Computed values

When the Nb-Ta-Mo compound NbTa2Mo3 (No. 38) (on the lattice of NbW2Mo3) is calculated with r2SCAN, the ⟨d_NN⟩ is 2.716 angstrom and the mean first-shell distance ⟨R⟩ for the Ta site is 2.874 angstrom. When V4Ni (C2/m) (on the lattice of V4Rh) is calculated with r2SCAN, the ⟨d_NN⟩ is 2.498 angstrom and the average distance from the Ni site to its 14 nearest neighbors is 2.763 angstrom.